DFT results

| crystal | space group | method | refractive index n (HSE06) | HSE06 birefringence |
|---|---|---|---|---|
| KNaO2 | P63/mmc | HSE06, on the structure from B3LYP, of the electrons alone, at long wavelengths | 1.517 | 0.143 |